Compound  Case  Theory  Remark  Result
interstitial H near the interface of Hf0.5Zr0.5O2/SiO2 on Si(001)  4.8 Å into the amorphous Hf0.5Zr0.5O2 from interface 2, the first interface of SiO2 with Hf0.5Zr0.5O2, bonded to 1 O at charge +1, bonded to 1 Hf + 2 Zr at charge -1  TASK  one site in one model; the H stays a proton, with its electrons on the stack's own atoms; the same calculation in HSE06 missed its lab check  effective correlation energy U_eff at charge state 0 -2.36 eV
threefold-coordinated Si atom (Si_2O≡Si•) near the interface of Al-doped HfO$_2$/SiO$_2$ on Si(001)  distance from interface 1 0.6 Å, within Si, upper (001) face adjoining SiO$_2$  HISS  one site in one model; the same calculation in HSE06 failed its lab check  effective correlation energy U_eff at charge state 0 1.14 eV
an O vacancy near the interface of amorphous HfO2 on amorphous In3GaZn2O8  1.7 Å into the amorphous In3GaZn2O8 from interface 1, at a site bonded to 1 Ga + 2 In + 1 Zn  DFT (r2SCAN)  one site in one model; a nearby site is lower; a lower state of another sort isn't counted; a lower structure may be missing; the same calculation in HSE06 missed its lab check  effective correlation energy U_eff at charge state +1 -0.69 eV
a-In-Ga-Zn-O (In:Ga:Zn = 2:1:1) containing an O_i defect  where, in charge state 0, a peroxide bond joins an O lying 2.01 Å from Ga and 2.18 Å from In to an O lying 2.20, 2.21 and 2.60 Å from three In atoms  DD-PBE0  a learned potential made the glass; not checked against measurements, and a related check on crystals missed; a single hole may be bound too weakly; one site in one model  effective two-electron correlation energy (U_eff) -0.47 eV
N on O's site in amorphous In-Ga-Zn oxide (In:Ga:Zn = 3:2:1)  at an O site originally bonded to Ga at 1.88 Å, Ga at 1.89 Å, In at 2.25 Å, In at 2.29 Å  hybrid DFT (HSE06)  a learned potential made the glass; not checked against measurements, and a related check on crystals missed; a single hole may be bound too weakly; one site in one model  effective two-electron correlation energy (U_eff) -0.37 eV
a-In-Ga-Zn-O (In:Ga:Zn = 1:4:1) containing an O_i defect  at a site where it rests at charge 0 as a peroxide ion, with O bonded to Zn at 1.96 Å, Ga at 2.08 Å, and O bonded to Ga at 1.88 Å, Zn at 2.08 Å  HSE06 (relaxed in HSE06)  a learned potential made the glass; not checked against measurements, and a related check on crystals missed; one site in one model  effective two-electron correlation energy (U_eff) -0.55 eV
H_i near the SiO$_2$/Si(001) interface in model 2  1.9 Å on the Si side of interface 2, coordinated by 2 Si at charge +1 and by 1 Si at charge -1  DFT (r2SCAN)  one site in one model; the same calculation in HSE06 missed its lab check  effective correlation energy U_eff at charge state 0 0.26 eV
peroxide center from intrinsic hole trapping (q = +2) in amorphous indium-gallium-zinc oxide with a metal atom ratio of 2:1:2  on atoms up to a few Å from a valence-band-edge O atom initially bound to In at 2.02 and 2.08 Å and to Zn at 2.14 Å  DFT (r2SCAN)  a learned potential made the glass; not checked against measurements, and a related check on crystals missed; a single hole may be bound too weakly; one site in one model; includes a lasting rearrangement of the glass; the holes would rather be in the valence band  effective two-electron correlation energy (U_eff) 0.09 eV
one N atom replacing one O atom in a-InGaZnO$_4$ cooled at a rate of 3 K ps⁻¹  O site, original bond lengths 1.87 Å (Ga), 2.06 Å (Zn), 2.12 Å (In)  DD-PBE0  a learned potential made the glass; not checked against measurements, and a related check on crystals missed; a single hole may be bound too weakly; one site in one model  effective two-electron correlation energy (U_eff) -0.23 eV
an N dangling bond (backed by three Ga) near the interface of Al2SiO5 on GaN(0001)  1.2 Å into the GaN from interface 2, the N face, (000-1), of GaN against Al2SiO5  hybrid DFT (HSE06)  one site in one model; this method failed its lab check on Si and SiC  effective correlation energy U_eff at charge state 0 0.84 eV
O-site N dopant in amorphous InGaZnO (In/Ga/Zn = 4/1/1)  O site originally coordinated by Zn (2.02 Å) and three In (2.16, 2.16 and 2.39 Å)  DFT (r2SCAN)  a learned potential made the glass; not checked against measurements, and a related check on crystals missed; a single hole may be bound too weakly; one site in one model  effective two-electron correlation energy (U_eff) 0.56 eV
interstitially incorporated O$_2$ molecule in amorphous indium-gallium oxide (In:Ga molar ratio of 2:1)  at a site beside a void where it rests at charge 0 as a triplet O2 molecule, with O bonded to In at 2.60 Å, and O bonded to In at 2.54 Å  DD-PBE0  a learned potential made the glass; not checked against measurements, and a related check on crystals missed; one site in one model; includes a lasting rearrangement of the glass  effective two-electron correlation energy (U_eff) -0.18 eV
O-site N dopant in amorphous InGaZnO (In/Ga/Zn = 5/1/3)  O site, original bond lengths 1.79 Å (Ga), 1.88 Å (Zn), 2.10 Å (In)  hybrid DFT (HSE06)  a learned potential made the glass; not checked against measurements, and a related check on crystals missed; a single hole may be bound too weakly; one site in one model  effective two-electron correlation energy (U_eff) 0.11 eV
Si in place of C close to the boundary between the SiO$_2$ film and the 4H-SiC(1$\bar{1}$00) substrate  a-SiO$_2$ side, 0.2 Å from interface 1, local coordination 1 O + 3 Si  HISS  one site in one model; the same calculation in HSE06 missed its lab check  effective correlation energy U_eff at charge state 0 3.48 eV; effective correlation energy U_eff at charge state -1 0.44 eV
N on O's site in amorphous In-Ga-Zn oxide (In:Ga:Zn = 2:3:1)  at an O site originally bonded to Ga at 1.91 Å, Zn at 1.95 Å, Zn at 1.98 Å, In at 2.20 Å  HISS  a learned potential made the glass; not checked against measurements, and a related check on crystals missed; a single hole may be bound too weakly; one site in one model; includes a lasting rearrangement of the glass  effective two-electron correlation energy (U_eff) -0.70 eV
N on O's site in amorphous Ga-Zn oxide (Ga:Zn = 1:2)  at an O site originally bonded to Zn at 1.96 Å, Zn at 1.97 Å, Zn at 1.99 Å, Zn at 2.00 Å  DFT (r2SCAN)  a learned potential made the glass; not checked against measurements, and a related check on crystals missed; a single hole may be bound too weakly; one site in one model; the holes would rather be in the valence band  effective two-electron correlation energy (U_eff) 1.26 eV